DFT results

CaCu6Si2 (P4/mmm, no. 123) by DFT-PBEsol → formation energy from the elements -0.22 eV per atom
BaPd2O4 (P21/m) by mBEEF (remark: doubtful: it includes the strain energy of another functional's geometry) → formation energy from the elements -1.29 eV per atom
Cd2Zn2STe3 (R3m, no. 160) by r2SCAN+D4 (remark: doubtful: it includes the strain energy of another functional's geometry) → formation energy from the elements -0.54 eV per atom
AgCu4PdSn2 (Pmm2, no. 25) by DFT (r2SCAN) → formation energy from the elements -0.05 eV per atom
MnGeBr4 (C2/m, no. 12) by r2SCAN+rVV10 → formation energy from the elements -1.10 eV per atom
MgAl2P2 (P63/mmc) by DFT (r2SCAN) → formation energy from the elements -0.56 eV per atom
MnFe5Pd2 (I4/mmm, no. 139) by DFT-PBEsol → formation energy from the elements 0.14 eV per atom
RuW3Ni2Cu2Al8 (Fmmm, no. 69) by BEEF-vdW → formation energy from the elements -0.22 eV per atom